Q: What does r2SCAN+rVV10 give for Li2SrBi2 (P4/nmm)?
A: The crystallographic density D_x is 6.49 g/cm3, the energy above the convex hull of competing phases is 10 meV/atom, the crystal binding energy relative to isolated atoms is 2.82 eV per atom and the DOS at E_F is 0.27 per eV per atom.

Task: estimate the r2SCAN result for Na2Sr2Hg (P4/nmm).
Answer: crystallographic density D_x 3.64 g/cm3, energy above the convex hull of competing phases 1 meV/atom, crystal binding energy relative to isolated atoms 1.49 eV per atom and DOS at E_F 0.65 per eV per atom

Q: What does r2SCAN+rVV10 give for hexagonal Th₅Sb₄ (P6₃/mcm)?
A: The crystallographic density D_x is 10.46 g/cm3, the energy above the convex hull of competing phases is -11 meV/atom, the crystal binding energy relative to isolated atoms is 5.75 eV per atom and the DOS at E_F is 0.77 per eV per atom.

Task: estimate the r2SCAN+rVV10 result for triclinic TlK₂As₅S₉ (P1).
Answer: crystallographic density D_x 3.49 g/cm3, energy above the convex hull of competing phases 40 meV/atom and crystal binding energy relative to isolated atoms 3.23 eV per atom

Task: estimate the r2SCAN+rVV10 result for orthorhombic BeAgF₃ (Cmc2₁).
Answer: crystallographic density D_x 4.93 g/cm3, energy above the convex hull of competing phases 32 meV/atom and crystal binding energy relative to isolated atoms 4.50 eV per atom

Task: estimate the r2SCAN+rVV10 result for tetragonal ZnSb₂ (I4₁22).
Answer: crystallographic density D_x 6.27 g/cm3, energy above the convex hull of competing phases 77 meV/atom, crystal binding energy relative to isolated atoms 2.40 eV per atom and DOS at E_F 0.02 per eV per atom

Q: What does rev-vdW-DF2 give for trigonal SnIn₃PS₃ (P3m1)?
A: The crystallographic density D_x is 4.53 g/cm3 and the energy above the convex hull of competing phases is 59 meV/atom.

Q: What does r2SCAN give for rhombohedral Al₄Ga₂Si₅P₅ (R3m)?
A: The crystallographic density D_x is 2.74 g/cm3, the energy above the convex hull of competing phases is 42 meV/atom, the crystal binding energy relative to isolated atoms is 4.17 eV per atom and the DOS at E_F is 0.12 per eV per atom.

Task: estimate the r2SCAN result for Cu2SeI (P-3m1).
Answer: crystallographic density D_x 5.89 g/cm3, energy above the convex hull of competing phases 123 meV/atom, crystal binding energy relative to isolated atoms 2.98 eV per atom and DOS at E_F 0.18 per eV per atom

Task: estimate the r2SCAN result for orthorhombic RuRe₂V₂Si (Cmmm).
Answer: crystallographic density D_x 12.53 g/cm3, energy above the convex hull of competing phases 21 meV/atom, crystal binding energy relative to isolated atoms 6.39 eV per atom and DOS at E_F 0.24 per eV per atom

Q: What does r2SCAN give for famatinite-type Ga₃InP₄?
A: The crystallographic density D_x is 4.32 g/cm3, the energy above the convex hull of competing phases is 15 meV/atom and the crystal binding energy relative to isolated atoms is 3.53 eV per atom.

Task: estimate the r2SCAN+rVV10 result for orthorhombic AgI (Cmcm).
Answer: crystallographic density D_x 6.84 g/cm3 and energy above the convex hull of competing phases 14 meV/atom
Measurements on AgI (phase not stated) find a density of 5.67 g/cm³ (298 K).

Task: estimate the r2SCAN+rVV10 result for orthorhombic BiSnAuBa (Cmcm).
Answer: crystallographic density D_x 8.99 g/cm3, energy above the convex hull of competing phases 33 meV/atom, crystal binding energy relative to isolated atoms 3.69 eV per atom and DOS at E_F 0.39 per eV per atom

Q: What does r2SCAN+rVV10 give for trigonal InPb₂Se₂I (P3m1)?
A: The crystallographic density D_x is 6.98 g/cm3, the energy above the convex hull of competing phases is 41 meV/atom and the crystal binding energy relative to isolated atoms is 3.20 eV per atom.

Task: estimate the r2SCAN result for Li4O(O2) (C2/m).
Answer: crystallographic density D_x 2.13 g/cm3, energy above the convex hull of competing phases 25 meV/atom and crystal binding energy relative to isolated atoms 3.82 eV per atom

Task: estimate the r2SCAN result for SrMg2Pt (Cmcm).
Answer: crystallographic density D_x 5.52 g/cm3, energy above the convex hull of competing phases -20 meV/atom, crystal binding energy relative to isolated atoms 3.37 eV per atom and DOS at E_F 0.54 per eV per atom